Calculations on the reaction O-SiHCl2* + H → O-SiCl2* + H2 (hydrogen abstraction by a radical; following O-H* + SiHCl3 → O-SiHCl2* + HCl; the grafted Si is bonded to one O of the surface) on α-cristobalite SiO₂(101) surface with 4.9 single silanol groups/nm² (periodic cell with a 1.63 nm² cross section) with rev-vdW-DF2//r²SCAN+rVV10 (remark: not checked against measurements) yield a reaction energy (from the separated reactants to the separated products) of -0.75 eV, a reaction energy (from the separated reactants to the adsorbed products, before desorption) of -0.82 eV and a desorption energy of the gaseous product of 0.08 eV.
With r²SCAN+rVV10//rev-vdW-DF2, we obtain for CH₂CN* + O* → CHCN* + OH* on Mo(110) (remark: not checked against measurements) a reaction energy (each species adsorbed separately) of 0.81 eV.
Calculations on CH₂C* → CHC* + H* on the Si-terminated Mo₃Si(110) surface with r²SCAN+rVV10//rev-vdW-DF2 (remark: not checked against measurements) yield a reaction energy (each species adsorbed separately) of 0.54 eV.
Calculations on the reaction CH3NC(CH2)NCH* → CH3NCCH2* + HCN* on Ru(10-11) with r²SCAN+rVV10//rev-vdW-DF2 (remark: not checked against measurements) yield a reaction energy (each species adsorbed separately) of -0.99 eV.
With rev-vdW-DF2, we obtain for the reaction SiHI* → SiH* + I* on Si-terminated TaSi2(10-12) (remark: not checked against measurements; the surface itself rearranges) a reaction energy (each species adsorbed separately) of -0.61 eV.
Calculations on the reaction SiH3I* → SiH2I* + H* on Si/Ti-terminated Ti5Si3(0001) with rev-vdW-DF2 (remark: not checked against measurements; the program warned about an electronic state; an adsorbate has partly split) yield a reaction energy (each species adsorbed separately) of -1.11 eV.
Calculations on the reaction Si-N + CH3OH → Si-OCH3 + H-N of one molecule with one Si-N bond in a-SiCN:H (39 at.% H, Si₃₆N₂₂C₂₈H₅₄) (for a single 1.75 Å bond selected for its low transition-state energy, attacked Si coordinated by 1 H and 3 N, leaving N by 3 Si at 113° and 122° to that bond) with PBE0-D3(BJ) on r²SCAN+rVV10 geometries (remark: the same calculation in r2SCAN+rVV10 missed its lab check on reaction energies; the glass is a bond-switching model) yield a reaction energy (from the free gas and the empty glass, negative if favourable) of -0.38 eV.
With rev-vdW-DF2//r²SCAN+rVV10, we obtain for the reaction [C4H9S]* + MoO2Cl2 → Cl* + [C4H9S]MoO2Cl at a full inhibitor layer of butanethiol (bound by BuSH → C4H9S* + H*; 0.8 per nm²) on bare amorphous HfO2 (1.19 nm² cell) (remark: not checked against measurements; one patch of a glass that a learned potential made) a reaction energy (from the separated reactants to the separated products) of -0.32 eV.
Calculations on the decomposition of adsorbed SiHOC(CF₃)(CHC(CF₃)(O)) to adsorbed hfac and SiH on Ir(211) (hfac: hexafluoroacetylacetonate) with optB88-vdW//rev-vdW-DF2 (remark: not checked against measurements) yield a reaction energy (each species adsorbed separately) of -0.49 eV.
Calculations on the reaction aniline → NHPh* + H* (by N-H scission) on native oxide of molybdenum, modeled as amorphous MoO₃ with 4.1 OH per nm² (lateral cell area: 1.46 nm²) with rev-vdW-DF2//r²SCAN+rVV10 (remark: not checked against measurements; one patch of a glass that a learned potential made) yield a reaction energy (from the separated reactants to the adsorbed products) of -0.48 eV.
Calculations on the reaction [C4H9O3P]H* + HfCl4 → [C4H9O3P]HfCl3* + HCl at a full inhibitor layer of butylphosphonic acid (bound by BuPO3H2 → PC4H10O3* + ½ H2; 5.6 per nm²), less one molecule per cell, on bare TiN(100) (1.78 nm² cell) with rev-vdW-DF2//r²SCAN+rVV10 (remark: not checked against measurements) yield a reaction energy (from the separated reactants to the adsorbed products) of 0.96 eV.
With RPBE//r²SCAN+rVV10, we obtain for the etch step (*Si)SiF3 + F(g) → *Si• + SiF4(g) (F• breaking the last Si-Si back bond; once the site has reacted with 2 F2) on F-terminated Si(111) with one F per top-layer Si atom (lateral cell area of 1.15 nm²) (remark: not checked against measurements; an adsorbed atom starts beneath the surface) a reaction energy (from the separated reactants to the separated products) of -5.47 eV.
Calculations on the reaction C2H2* → 2 CH* on Ni-terminated δ-Ni2Si(100) (axes b < a < c) with r²SCAN+rVV10//rev-vdW-DF2 (remark: not checked against measurements) yield a reaction energy (each species adsorbed separately) of 0.68 eV.
Calculations on the reaction Ni(tmeda)* → Ni(CH3N(CH2)CH2CH2N(CH3)CH3)* + H* on Al/Ni-terminated NiAl(110) (tmeda: tetramethylethylenediamine) with RPBE//rev-vdW-DF2 (remark: this method puts whole depositions too far uphill) yield a reaction energy (each species adsorbed separately) of 0.69 eV.
With r²SCAN+rVV10, we obtain for the reaction Ru(tmm)(CO)3 → Ru(tmm)(CO)2* + CO (Ru(tmm)(CO)3 = tricarbonyl(trimethylenemethane)ruthenium) at a full inhibitor layer of acetic acid (bound by AcOH + OH* → C2H3O2* + H2O; 3.8 per nm²), less one molecule per cell, on model Ru native oxide: disordered RuO₂ overlayer on Ru(0001), 3.8 OH per nm² (lateral cell area: 1.57 nm²) (remark: not checked against measurements; one patch of a glass that a learned potential made; the reference layer relaxed to a lower form) a reaction energy (from the separated reactants to the separated products) of 0.65 eV.
With RPBE//rev-vdW-DF2, we obtain for the elementary step SiBrCl₃* + * → SiCl₃* + Br* on tetragonal WSi₂(112) with Si termination (remark: not checked against measurements) a reaction energy (each species adsorbed separately) of -1.52 eV.
With HSE06-D3(BJ)//r²SCAN+rVV10, we obtain for the reaction Sn (adatom) + Si (top layer) → Sn (top layer) + Si (adatom) (an adatom's exchange into the top layer) on adsorbate-free Si(001)-(2×1) strained biaxially by +3.0% in the surface plane (2.51 nm² slab cell) (remark: not checked against measurements; its electronic state is in doubt) a reaction energy of 0.19 eV.
Calculations on PO* → O* + P* on Al/Rh-terminated RhAl(110) with r²SCAN+rVV10//rev-vdW-DF2 (remark: not checked against measurements) yield a reaction energy (each species adsorbed separately) of -0.12 eV.
With rev-vdW-DF2//r²SCAN+rVV10, we obtain for the etch step (*Ge)(*GeH)2GeCl + HCl(g) → (*Ge)(*GeH)GeCl2 + *GeH2 (HCl breaking the Ge-Ge chain bond) on Ge(110) surface with each topmost Ge atom bonded to one H atom (periodic slab with a lateral area of 1.36 nm²) (remark: not checked against measurements) a reaction energy (from the separated reactants to the product) of 1.02 eV.
Calculations on Al(CH₃CH(CH₂)CH₃)Cl* and Cl* formation from Al(CH₃CH(CH₂)CH₃)Cl₂* on the Al₃Sc(111) surface terminated by aluminum and scandium with rev-vdW-DF2 (remark: this method puts whole depositions too far uphill) yield a reaction energy (each species adsorbed separately) of -0.20 eV.
With RPBE//rev-vdW-DF2, we obtain for the reaction Al(N(CH3)2)3* + Ti(N(CH3)2)2Cl2* → Al(N(CH3)2)3Cl* + Ti(N(CH3)2)2Cl* on Al-terminated γ-TiAl(110) (remark: this method puts whole depositions too far uphill) a reaction energy (each species adsorbed separately) of 0.05 eV.
With rev-vdW-DF2//r²SCAN+rVV10, we obtain for the reaction N-[C2H6ClSi]* + HfCl4 → N-HfCl3* + [C2H6ClSi]Cl at a full inhibitor layer of dichlorodimethylsilane (bound by SiMe2Cl2 + H* → SiC2H6Cl* + HCl; 2.6 per nm²) on a-Si₃N₄ surface bearing 4.3 NH₂ groups and 4.3 NH groups per nm² (lateral cell area: 1.16 nm²) (remark: not checked against measurements; its edge-sharing tetrahedra may be unusually reactive; one patch of a glass that a learned potential made; the slab has a lower form) a reaction energy (from the separated reactants to the adsorbed products) of 0.59 eV and a reaction energy (from the separated reactants to the separated products) of 0.74 eV.
With RPBE//rev-vdW-DF2, we obtain for the reaction AlH2I* → AlHI* + H* on Al-terminated Al3Ti(110) (remark: this method puts whole depositions too far uphill) a reaction energy (each species adsorbed separately) of 0.09 eV.
Calculations on the reaction HCO* → CH* + O* on Co/Si-terminated CoSi(100) with r²SCAN+rVV10//rev-vdW-DF2 (remark: not checked against measurements; the slab's lower magnetic state isn't used) yield a reaction energy (each species adsorbed separately) of -0.56 eV.